Calculated properties

Q: What does LAK give for Hf2N5TiVZr (space group Imm2, No. 44) (remark: doubtful: it includes the strain energy of another functional's geometry)?
A: The mixing energy relative to Hf2Zr2TiN5 and Hf2V2TiN5 in the Immm structure is 4.164 meV atom⁻¹.